| formula | space group | functional | mean energy of the longitudinal polar phonons [meV] |
|---|---|---|---|
| zinc-blende GeSi | F-43m | DFT-r2SCAN | 52 |